crystal, theory, remark, "E_ads (vs. isolated atom, negative = bound) [eV]"
isolated Ag atom on a single WS2 layer, r2SCAN+rVV10, this method missed its lab check on metal adatoms, -0.704
"a single Al adatom on Si(111), with one F on each top Si atom", GGA-PBEsol, the same calculation in r2SCAN+rVV10 missed its lab check on metal adatoms; an idealized termination, -1.947
Pb/Cu(100) (single adatom), GGA-PBEsol, the same calculation in r2SCAN+rVV10 missed its lab check on metal adatoms, -3.800